Computed values

Task: estimate the r2SCAN+rVV10 result for XeF$_{2}$ on θ = 0.25 ML O (hcp hollows, 2×2) on Ru(0001) (coverage 0.99 per nm², reacted: split into Xe (on Ru) and 2 × F (on Ru), 2 Xe-F bonds opened).
Answer: total Bader charge of the atoms originally in the adsorbate -1.14 e and adsorbate-induced work-function shift, Δφ 0.17 eV